First-principles data

Co2Ru5 [R-3m] was studied in DFT-r2SCAN (remark: the magnetic order is undecided), where its max. atomic moment equals 2.01 μB, its μ_0M_s equals 0.46 T, its spin polarization ratio at the Fermi energy (absolute value) equals 9 % and its energy advantage of parallel spin alignment over the best alternative arrangement equals 2 meV per magnetic atom.